| crystal | space group | case | functional | result |
|---|---|---|---|---|
| Al4NiLaGe2 | R-3m, rhombohedral | +1% isotropic strain within the (0001) plane | MACE-MPA-0 (machine-learned potential) | lowest Γ-point phonon frequency excluding acoustic modes (imaginary reported as negative) 63.64 cm⁻¹ |
| LaTeO3F | P-1, triclinic | +1% uniaxial deformation along [100], cell otherwise fixed | r²SCAN | average nearest-neighbour interatomic distance 2.031 angstrom; minimum distance from Te to its nearest neighbors 1.846 angstrom; longest Te bond length in the first coordination shell 1.883 angstrom |